Simulation summary

According to r²SCAN+rVV10, Ta$_2$PtSe$_2$ [I4/mmm] has a volume of 18.8 Å³ per atom.
At the DFT-r2SCAN level, Be$_2$AlF$_7$ [R$\bar{3}$] shows a volume of 12.6 Å³ per atom.
At the r²SCAN+U level, LiNiCrF$_6$ [P4$_2$nm] shows a volume of 10.7 Å³ per atom.
According to DFT-r2SCAN, Cs$_2$SrGeO$_4$ [P2$_1$/m] has a volume of 20.9 Å³ per atom.